Computed values

- Fe2CoB2 [P4/mbm]: BEEF-vdW net magnetization 0.92 Bohr magnetons per atom
- MnIn [P4/mmm, tetragonal]: PBEsol+SOC net magnetization 1.38 Bohr magnetons per atom
- Fe<sub>2</sub>NiAs [I-4, tetragonal]: GGA-PBEsol net magnetization 1.00 Bohr magnetons per atom
- (10-10) CoAg<sub>2</sub>Cu<sub>3</sub> surface [P-3m1, trigonal], 6.9 Å film: GGA-PBEsol net magnetization 0.28 Bohr magnetons per atom
- MoFeRhNi [I-4m2], (100) surface, 5.5 Å film: GGA-PBEsol net magnetization 0.65 Bohr magnetons per atom
- NiCu<sub>5</sub> [P-3m1, trigonal]: mBEEF net magnetization 0.07 Bohr magnetons per atom
- BaCaCoN<sub>2</sub> [C2/m, monoclinic]: HSE net magnetization 0.20 Bohr magnetons per atom
- (10-10) Y<sub>2</sub>Fe<sub>3</sub>Si surface [P6<sub>3</sub>/mmc, hexagonal], 4.4 Å film: GGA-PBEsol net magnetization 0.96 Bohr magnetons per atom
- (110) CuMoO<sub>4</sub> surface [Cmcm, orthorhombic], 4.8 Å film: r²SCAN net magnetization 0.17 Bohr magnetons per atom
- Fe<sub>2</sub>Ge, slab model of the (10-10) surface, about 11 Å thick: BLYP net magnetization 1.40 Bohr magnetons per atom
- Sr2CoPtO6 [I4/m], (100) surface, 7.9 Å film: r²SCAN net magnetization 0.47 Bohr magnetons per atom
- MgLa2VO6 [R-3], (11-20) surface, 5.5 Å film: HSE net magnetization 0.10 Bohr magnetons per atom
- PdNi6 [R-3m], (11-20) surface, 6.3 Å film: r²SCAN net magnetization 0.72 Bohr magnetons per atom
- (001) TiAgIn surface [C2/m, monoclinic], 9.6 Å film: HSE (remark: doubtful: a label or description may not fit the structure that was computed) net magnetization 0.61 Bohr magnetons per atom
- RhCo<sub>3</sub>Ni<sub>2</sub> [P3m1, trigonal]: vdW-DF-C09 net magnetization 1.08 Bohr magnetons per atom
- (0001) Fe<sub>2</sub>Al surface [P-3m1, trigonal], 12.7 Å film: HSE net magnetization 1.77 Bohr magnetons per atom